formula	symmetry	case	functional	remark	result
tungsten(IV) selenide	-	struck Se lattice atom, 2H, PKA with 3 W neighbours, 150 atoms, T = 0 K, r2SCAN+rVV10 lattice, ≈3° from one bond vector, heading into that neighbour, 3° from the closest bond vector, θc = 46°, passing 0.1 Å from the W atom 2.5 Å ahead, one run with E_PKA = 35.7 eV	HSE06 on r2SCAN geometries	not checked against measurements	stored energy of the relaxed damage 9.62 eV
gallium(III) phosphide	F-43m	struck Ga lattice atom, individual trajectory, 144-atom cell, T = 0 K, struck atom bound to 4 P atoms and given 14.3 eV of kinetic energy, directed about 3° from [111] and 3° from the direction of a bonding partner, P atom 2.4 Å forward along the recoil axis at a lateral offset of 0.1 Å	PBEsol on r2SCAN geometries	not checked against measurements	stored energy of the relaxed damage 6.12 eV
AlSb	F-43m	recoiling Al atom, bonded to 4 Sb, 144-atom cell at 0 K, kicked about 3° off [100], 53° from pointing at a bonded neighbour, on a line that passes 2.0 Å from the Sb atom 4.7 Å ahead, one trajectory after a recoil of 14.3 eV	RPBE on r2SCAN geometries	not checked against measurements; run without spin, though a magnetic state lies lower	stored energy of the relaxed damage 3.86 eV
HfO2	-	recoiling Hf atom, monoclinic baddeleyite structure, axes a < b < c, β = 99°, bonded to 7 O, 192-atom cell at 0 K, kicked about 3° off [-100], 46° from pointing at a bonded neighbour, on a line that passes 0.9 Å from the O atom 3.4 Å ahead	r2SCAN molecular dynamics	not checked against measurements	stored energy of the relaxed damage for a recoil energy of 46.9 eV 11.92 eV; stored energy of the relaxed damage for a recoil energy of 51.4 eV 11.93 eV
aluminum trifluoride	-	struck F lattice atom, α-AlF3, recoil atom with 2 Al neighbours, 176 atoms, 0 K, launched along [-0.74 -0.26 1 0.58] at 97° to the nearest bonded neighbour, passing 0.1 Å from the F atom 2.9 Å along the track	r2SCAN molecular dynamics	not checked against measurements	stored energy of the relaxed damage for a recoil energy of 24.8 eV 5.54 eV
MoS2	-	recoiling S atom, 2H polytype, bonded to 3 Mo, 150-atom cell at 0 K, at r2SCAN+rVV10's lattice, kicked along [-1 0.04 0.96 0.42], 4° from pointing at a bonded neighbour, on a line that passes 0.2 Å from the Mo atom 2.4 Å ahead, one trajectory after a recoil of 24.8 eV	RPBE on r2SCAN geometries	not checked against measurements	stored energy of the relaxed damage 5.89 eV
ordered In0.5Ga0.5As	-	struck In lattice atom, CuAu-ordered zinc blende, PKA bonded to 4 As, 144-atom supercell, 0 K, recoil along [-0.48 -0.73 1], 14° from the nearest bond direction, impact parameter 0.6 Å to the As atom 2.5 Å ahead, single trajectory at E_PKA = 10.9 eV	PBEsol on r2SCAN geometries	not checked against measurements	stored energy of the relaxed damage 4.42 eV
disilicon dinitride oxide	-	struck N lattice atom, sinoite structure, axes c < b < a, PKA bonded to 3 Si, 200-atom supercell, 0 K, recoil about 3° off [001] and 63° from the nearest bond direction, impact parameter 0.2 Å to the N atom 4.8 Å ahead, single trajectory at 61.6 eV PKA energy	PBEsol on r2SCAN geometries	not checked against measurements	stored energy of the relaxed damage 7.26 eV
WS2	-	recoiling W atom, 2H polytype, bonded to 6 S, 150-atom cell at 0 K, at r2SCAN+rVV10's lattice, kicked about 3° off [-1010], 38° from pointing at a bonded neighbour, on a line that passes 1.5 Å from the S atom 1.9 Å ahead, one trajectory after a recoil of 32.6 eV	HSE06 on r2SCAN geometries	not checked against measurements; run without spin, though a magnetic state lies lower	stored energy of the relaxed damage 10.95 eV
antimony tritelluride	-	struck Te lattice atom, tetradymite-type (R-3m), 3-fold Sb coordination of the PKA, 140 atoms, 0 K, r2SCAN+rVV10 lattice constants, PKA launched ~3° from the reversed direction of one bond, 86° from the nearest PKA→neighbour bond vector, polar angle 122° from c, passing 1.2 Å from the Te atom 3.7 Å along its path, one run with E_PKA = 11.9 eV	PBEsol on r2SCAN geometries	not checked against measurements	stored energy of the relaxed damage 2.77 eV